Calculated properties

Crystal & Space group & Method & net magnetic moment μ [Bohr magnetons per atom] \\
\hline
YSbBr6 & P312, #149 & HSE06+D3 & 0.00 \\
PaCP & P4/nmm, #129 & r2SCAN & 0.00 \\